formula; space group; theory; result
SrNd2Ga2O7; P1, No. 1; r2SCAN; "calculated density 6.97 g/cc; E_hull (compound itself excluded from the hull) 32 meV/atom"
SnSb2; P-3m1; r2SCAN+rVV10; "calculated density 6.80 g/cc; E_hull (compound itself excluded from the hull) 14 meV/atom; cohesion energy 3.01 eV/atom; electronic DOS g(EF) 0.23 per eV per atom"